Calculations on the (20-1) surface of Li2PdBr4 (space group C2/m) (sites: 2) with the study of adsorption in the RPA (on RPBE's orbitals and r2SCAN+rVV10's structures) yield a CO adsorption energy E_ads calculated within the random-phase approximation (RPA) of 0.05 eV. Calculations on Ca3Tl2Ge3 (space group No. 62) with r2SCAN yield a mean atomic volume of 25.6 Å³ per atom.